Compound & Space group & Method & Bandgap (r2SCAN, SOC not included) [eV] \\
\hline
rubidium lithium zirconium sulfide (RbLiZrS$_3$) & Cmcm, #63 & r2SCAN & 1.66 \\
cesium indium oxide (Cs$_3$InO$_3$) & C2/m, #12 & r2SCAN & 2.81 \\
K2NaZnB5O10 & C2/c & r2SCAN & 4.74 \\
Ba2CuAsO & P21/m & r2SCAN & 0.70 \\